Mg₄O₇Zn₃ in R3, gallium substituting for zinc, 1/6 substitution; HSE06; computed largest eigenvalue gap in the neighborhood of the Fermi level 3.802 eV; computed energy separation between the highest filled and lowest empty states 0.000 eV
KLi₂SbSe₄ in I-42m; HSE06; computed largest eigenvalue gap in the neighborhood of the Fermi level 2.250 eV; computed energy separation between the highest filled and lowest empty states 2.250 eV
scandium thiophosphate (ScPS₄), tin substituting for scandium in a sheet, 1/6 substitution; LDA; computed largest eigenvalue gap in the neighborhood of the Fermi level 1.058 eV; computed energy separation between the highest filled and lowest empty states 0.110 eV
Ga₈N₇P in Cm, neutral nitrogen-site vacancy (site 4 of 5), 32-atom supercell; HSE06; computed largest eigenvalue gap in the neighborhood of the Fermi level 1.254 eV; computed energy separation between the highest filled and lowest empty states 0.000 eV
artroeite (AlF₃H₂O₂Pb); DSH; computed largest eigenvalue gap in the neighborhood of the Fermi level 7.788 eV; computed energy separation between the highest filled and lowest empty states 7.788 eV
B₃₁GeMg₈ in P1; HSE06; computed largest eigenvalue gap in the neighborhood of the Fermi level 0.452 eV; computed energy separation between the highest filled and lowest empty states 0.000 eV
H₂HfTe in R3m, neutral hydrogen-site vacancy (site 2 of 2), 64-atom supercell; HSE06; computed largest eigenvalue gap in the neighborhood of the Fermi level 0.809 eV; computed energy separation between the highest filled and lowest empty states 0.000 eV
BiRbSn in P6₃mc, neutral oxygen interstitial defect, 24-atom supercell; r2SCAN50 (remark: doubtful); computed largest eigenvalue gap in the neighborhood of the Fermi level 1.286 eV; computed energy separation between the highest filled and lowest empty states 1.286 eV
Al₅Ga₂P₇ in Imm2, neutral native aluminum interstitial, 28-atom supercell; LDA; computed largest eigenvalue gap in the neighborhood of the Fermi level 0.657 eV; computed energy separation between the highest filled and lowest empty states 0.000 eV
O₃PbRb₂ in Pnma; HSE06; computed largest eigenvalue gap in the neighborhood of the Fermi level 2.774 eV; computed energy separation between the highest filled and lowest empty states 2.774 eV
Al₃Ga₃In₂P₈ in Pm, cadmium substituting for indium (site 1 of 2), 1/4 substitution; r2SCAN+SOC; computed largest eigenvalue gap in the neighborhood of the Fermi level 1.534 eV; computed energy separation between the highest filled and lowest empty states 0.000 eV
Zn6S4SeTe in Cm; LDA; computed largest eigenvalue gap in the neighborhood of the Fermi level 0.714 eV; computed energy separation between the highest filled and lowest empty states 0.714 eV
As₂Ga₂In₅P₅ in Cm, mercury substituting for indium (site 1 of 5), 1/15 substitution; HSE06; computed largest eigenvalue gap in the neighborhood of the Fermi level 0.788 eV; computed energy separation between the highest filled and lowest empty states 0.000 eV
KSb₂Se₄ in P-1, neutral antimony-site vacancy (3-fold site), 28-atom supercell; HSE06; computed largest eigenvalue gap in the neighborhood of the Fermi level 1.296 eV; computed energy separation between the highest filled and lowest empty states 0.000 eV
BiOPSr₄ in I4mm; OFR2; computed largest eigenvalue gap in the neighborhood of the Fermi level 1.283 eV; computed energy separation between the highest filled and lowest empty states 1.283 eV
beta-trigermanium tetranitride, beryllium substituting for germanium, 1/18 substitution; HSE06; computed largest eigenvalue gap in the neighborhood of the Fermi level 1.885 eV; computed energy separation between the highest filled and lowest empty states 0.000 eV; net magnetic moment of the simulation cell (spin only) 2 Bohr magnetons; largest local magnetic moment (spin contribution) 0.625 Bohr magnetons